According to rev-vdW-DF2//r2SCAN+rVV10, the etch step (*Si)2(*SiH)Si(OH) + HF(g) → (*Si)(*SiH)SiF(OH) + *SiH (HF breaking the Si-Si back bond) on Si(100)-(2×1) with one OH and one H on each dimer, all OH on the same side of the dimer row (1.18 nm² surface cell) (remark: not checked against measurements) has an adsorption energy before reaction (negative if bound) of -0.69 eV, a reaction energy (from the separated reactants to the product) of -0.77 eV and a reaction energy (from the separated reactants to the product, at the best site found) of -0.86 eV.
At the ωB97M-V//r2SCAN+rVV10 level, the etch step (*NH)(*O)2SiF + H(g) → (*O)2SiHF + *NH• (H• breaking the Si-N back bond, from the Si side; NH in place of one of the site's O neighbours) on α-cristobalite SiO2(101) with 4.9 single silanols per nm² (1.63 nm² cell) (remark: not checked against measurements) shows an adsorption energy before reaction (negative if bound) of 0.02 eV.